RaSrPbF6 (Imm2)
functional: HSE06 hybrid DFT
electronic permittivity: 2.43
lowest optical vibration: 24 cm⁻¹
top vibration frequency: 345 cm⁻¹

Ca3WO6 (P2_1/c)
functional: HSE06 hybrid DFT
electronic permittivity: 3.79
lowest optical vibration at Γ: 77 cm⁻¹
highest vibration at Γ, with the longitudinal shift: 830 cm⁻¹

MgC2O4 (P2_1/c)
functional: r2SCAN meta-GGA
electronic permittivity: 2.77

CsLuO2 (P6_3/mmc)
functional: r2SCAN meta-GGA
electronic permittivity: 3.93
lowest optical vibration at Γ: 35 cm⁻¹
highest vibration at Γ, with the longitudinal shift: 485 cm⁻¹